Calculated properties

crystal  symmetry  system  functional  result
SiC2N4  Pn-3m, cubic  +3% isotropic strain within the (001) plane  HSE06  calculated smallest direct gap 5.609 eV; energy relative to the unstrained cell -0.300 meV/atom; mean in-plane stress, positive in tension -0.131 GPa
CuPN2  I-42d  -  r2SCAN  calculated smallest direct gap 2.420 eV